{"compound": "InClBr₂", "space_group": "#5", "system": "2D slab, 1 layer thick", "method": "rVV10", "cleaving energy [J m-2]": 0.23}
{"compound": "ordered W₀.₅Mo₀.₅SeTe", "space_group": "#8", "system": "2D slab, 2 monolayers", "method": "HSE06+D3", "cleaving energy [J m-2]": 0.35}